Computed values

| crystal | system | functional | remark | result |
|---|---|---|---|---|
| the aqueous equilibrium [Co(H2O)6]²⁺ + C3H6NO3⁻ ⇌ [Co(C3H6NO3)(H2O)4]⁺ + 2 H2O | ligand, in any protonation state: L-serinate | ωB97M-V/SMD//B3LYP-D4 with 12 explicit outer waters | this method missed its lab check; the method's mean absolute error on like measurements is 1.8 log units | log10 of the stability constant at 25 °C 9.5; ΔG°_rxn(25 °C) -54.4 kJ mol⁻¹ |
| displacement of H2O from [Ga(H2O)6]³⁺ by C3H3NS to form [Ga(C3H3NS)(H2O)5]³⁺ in aqueous solution | ligand, in any protonation state: thiazole | ωB97M-V/SMD//B3LYP-D4 with 12 explicit outer waters plus a DLPNO-CCSD(T) correction found without them | the same calculation in ωB97M-V/SMD missed its lab check; the method's mean absolute error on like measurements is 2.3 log units | log10 of the stability constant at 25 °C 6.0 |